Computed values

When Al₂N₃Sc [P3m1] (+2% biaxial strain in (0001), no Poisson relaxation) is calculated with DFT-PBEsol, the ε(0) is 10.9.
We ran PBE+D3(BJ) on Al₄SSeTe₂ [P3m1] (under an applied pressure of 2 GPa) (remark: doubtful) and found that its ε(0) is 10.2.
When rhombohedral KNbO3 [R3m] is calculated with DFT-PBEsol, the ε(0) is 44.8. Experimentally, KNbO3 (perovskite, Amm2) has a static permittivity of 700 (298 K).
We ran DFT-PBEsol on Ga2Al2PAs3 [P-4m2] (remark: doubtful) and found that its ε(0) is 13.2.